Simulation summary

We ran hybrid DFT (HSE06) on Sr4Au4As3P [Imm2] (remark: doubtful: it includes the strain energy of another functional's geometry) and found that its energy of mixing from SrAuP and SrAuAs in the Cmc21 structure is 1.117 meV/atom.

When Sr2Au2AsP [Amm2] is calculated with PET-OMat-S (machine-learned potential), the energy of mixing from SrAuP and SrAuAs in the Cmc21 structure is 1.547 meV/atom.